Within r2SCAN+rVV10, Pb3O2 in P4/nmm is found to have a crystallographic density Dx of 9.87 g/cm³, a formation energy with respect to competing phases of 15 meV per atom, a cohesive energy per atom of 4.00 eV atom⁻¹ and a D(EF) of 0.11 per eV per atom.